1. crystalline V–a-HfSiO4 interface, with 7 O/nm² at the interface: r2SCAN meta-GGA (remark: a learned potential made the glass) work function Φ of the detached electrode 4.723 eV, unrelaxed W_ad 1.491 J/m²
2. crystalline TaWN2–a-HfO2 interface: r2SCAN meta-GGA (remark: a learned potential made the glass) work function Φ of the detached electrode 4.657 eV, unrelaxed W_ad 1.973 J/m²
3. crystalline Ag3Os–a-ZrO2 interface, with 2 O/nm² at the interface: r2SCAN meta-GGA (remark: a learned potential made the glass) work function Φ of the detached electrode 5.290 eV, unrelaxed W_ad 2.121 J/m²
4. crystalline Zr3Nb–a-HfSiO4 interface: r2SCAN meta-GGA (remark: a learned potential made the glass) work function Φ of the detached electrode 3.856 eV, unrelaxed W_ad 3.053 J/m²
5. largely disordered AuZr on amorphous Al2O3 with 7 O/nm² between them: r2SCAN meta-GGA (remark: a learned potential made the glass) work function Φ of the detached electrode 4.420 eV
6. BiMo–a-Al2O3 interface: r2SCAN meta-GGA (remark: a learned potential made the glass) work function Φ of the detached electrode 4.023 eV, unrelaxed W_ad 0.166 J/m²
7. crystalline V3Ir–a-ZrO2 interface, with 2 O/nm² at the interface: r2SCAN meta-GGA (remark: a learned potential made the glass) work function Φ of the detached electrode 4.814 eV, unrelaxed W_ad 3.647 J/m²
8. Cu–a-ZrO2 interface: r2SCAN meta-GGA (remark: a learned potential made the glass) work function Φ of the detached electrode 4.326 eV, unrelaxed W_ad 1.180 J/m²
9. Re3La on amorphous Al2O3: r2SCAN meta-GGA (remark: a learned potential made the glass) work function Φ of the detached electrode 2.598 eV, unrelaxed W_ad 2.482 J/m²
10. crystalline W3Nb on amorphous HfO2: r2SCAN meta-GGA (remark: a learned potential made the glass) work function Φ of the detached electrode 4.683 eV, unrelaxed W_ad 3.118 J/m²
11. crystalline Zr–a-Al2O3 interface: r2SCAN meta-GGA (remark: a learned potential made the glass) work function Φ of the detached electrode 3.921 eV, unrelaxed W_ad 3.909 J/m²
12. largely disordered BaNb on amorphous HfO2 with 2 O/nm² between them: r2SCAN meta-GGA (remark: a learned potential made the glass) work function Φ of the detached electrode 2.399 eV, unrelaxed W_ad 2.464 J/m²
13. largely disordered LuZn–a-Al2O3 interface, with 2 O/nm² at the interface: r2SCAN meta-GGA (remark: a learned potential made the glass) work function Φ of the detached electrode 3.326 eV, unrelaxed W_ad 3.873 J/m²
14. largely disordered Zr3Zn–a-HfO2 interface: r2SCAN meta-GGA (remark: a learned potential made the glass) work function Φ of the detached electrode 3.501 eV, unrelaxed W_ad 3.647 J/m²
15. ReZr–a-HfO2 interface: r2SCAN meta-GGA (remark: a learned potential made the glass) work function Φ of the detached electrode 3.350 eV, unrelaxed W_ad 3.464 J/m²
16. largely disordered Tl3Ti–a-Al2O3 interface: r2SCAN meta-GGA (remark: a learned potential made the glass) work function Φ of the detached electrode 3.588 eV, unrelaxed W_ad 0.970 J/m²
17. Nb3La on amorphous HfO2: r2SCAN meta-GGA (remark: a learned potential made the glass) work function Φ of the detached electrode 2.803 eV, unrelaxed W_ad 2.912 J/m²
18. Zr3W–a-HfO2 interface: r2SCAN meta-GGA (remark: a learned potential made the glass) work function Φ of the detached electrode 3.389 eV, unrelaxed W_ad 3.608 J/m²
19. Ta3Pd–a-ZrO2 interface: r2SCAN meta-GGA (remark: a learned potential made the glass) work function Φ of the detached electrode 4.005 eV, unrelaxed W_ad 3.126 J/m²
20. crystalline AlRe–a-HfO2 interface, with 2 O/nm² at the interface: r2SCAN meta-GGA (remark: a learned potential made the glass) work function Φ of the detached electrode 4.460 eV, unrelaxed W_ad 2.469 J/m²
21. crystalline AuPt on amorphous ZrO2 with 2 O/nm² between them: r2SCAN meta-GGA (remark: a learned potential made the glass) work function Φ of the detached electrode 6.272 eV, unrelaxed W_ad 1.832 J/m²
22. Hf3Sb–a-ZrO2 interface: r2SCAN meta-GGA (remark: a learned potential made the glass) work function Φ of the detached electrode 3.514 eV, unrelaxed W_ad 2.824 J/m²
23. Ba3Ga on amorphous HfO2: r2SCAN meta-GGA (remark: a learned potential made the glass) work function Φ of the detached electrode 2.336 eV
24. AlRu–a-Al2O3 interface: r2SCAN meta-GGA (remark: a learned potential made the glass) work function Φ of the detached electrode 4.150 eV, unrelaxed W_ad 1.891 J/m²